{"compound": "the reaction cyclo[C(CH3)(Si)CHCHCHCH]* → (MeCp)* + Si* on Si-terminated HfSi(210) (axes b < c < a)", "method": "rev-vdW-DF2", "remark": "the barrier may be too low, as DFT didn't follow the whole path", "C–Si distance in the transition state, breaking bond [Å]": 2.44, "rigid-slab imaginary frequency at the first-order saddle point, given as a positive number [1/cm]": 37, "net Bader charge of the adsorbate at the transition state [e]": -0.53, "zero-point vibrational energy correction to the forward reaction barrier [eV]": -0.03}
{"compound": "breakdown of SiF3CH3 already adsorbed on Si/Ti-terminated Ti5Si3(0001) into CH3* and SiF3*", "method": "rev-vdW-DF2", "remark": "the program warned about an electronic state", "C–Si distance in the transition state, breaking bond [Å]": 2.85, "rigid-slab imaginary frequency at the first-order saddle point, given as a positive number [1/cm]": 76, "net Bader charge of the adsorbate at the transition state [e]": -1.26, "zero-point vibrational energy correction to the forward reaction barrier [eV]": -0.05}
{"compound": "SiHCH3* → CH3* + SiH* on the Mo/Si-terminated tetragonal MoSi2(110) surface", "method": "rev-vdW-DF2", "C–Si distance in the transition state, breaking bond [Å]": 2.39, "rigid-slab imaginary frequency at the first-order saddle point, given as a positive number [1/cm]": 226, "net Bader charge of the adsorbate at the transition state [e]": -0.41, "zero-point vibrational energy correction to the forward reaction barrier [eV]": -0.01}